Calculations on a Cl atom (bonded to B; one of 3 alike) of intact adsorbed BCl3 on α-cristobalite SiO2(101) surface with 2.4 OSi(CH3)3 and 2.4 OH groups per nm² (areal coverage of 0.61 per square nanometer) with HSE06 ΔSCF on r²SCAN+rVV10 geometries (remark: its lab check passed, but had no case like this; one of several forms of this termination; at best metastable, as a reacted form is lower) yield a core-level Cl 2p3/2 binding energy (from the vacuum level of the adsorbate-free surface, calibrated to one measured line) of 204.27 eV.